We ran PBEsol ΔSCF on r2SCAN+rVV10 geometries on an F atom (in F3S, which has no bond to the surface; bonded to S; F-S 1.58 Å; one of 2 alike) of reacted SF6 (split into F3S (with no bond to the surface) and 3 × F (on Al)) on bare Al(111) (coverage 0.91 per nm²) (remark: its lab check passed, but had no case like this; other products may be lower; a charge-transfer final state, so the main line may lie higher) and found that its core-level F 1s binding energy (from the Fermi level, calibrated to one measured line) is 686.48 eV.

We ran PBEsol ΔSCF on r2SCAN+rVV10 geometries on a surface F atom (bonded to Al; 0.1 Å below the adsorbate-free surface's top heavy atom; one of 4 alike) beside intact adsorbed BCl3 on F-covered AlN(0001) (3 F per 4 topmost Al) (coverage = 1.00/nm2) (remark: its lab check passed, but had no case like this; the slab has an unscreened polarization field; the slab's own field lowers the top's lines by roughly 0.55 eV against the substrate's; a bond of the surface opens) and found that its core-level F 1s binding energy (from the vacuum level of the adsorbate-free surface, calibrated to one measured line) is 690.12 eV.